First-principles data

| crystal | space group | functional | calculated band gap with SOC [eV] | expt. |
|---|---|---|---|---|
| Pd9Pt2Bi | P4/mmm | r2SCAN | 0.00 | - |
| Ti2TaIr | #40 | r2SCAN | 0.00 | - |
| GeTe | #166 | HSE06 | 0.00 | GeTe (amorphous): optical gap 0.5 eV (300 K, photon energy where absorption coefficient is 100 cm-1, optical absorption) |
| Nb3SbTe3 | #176 | r²SCAN+rVV10 | 0.00 | - |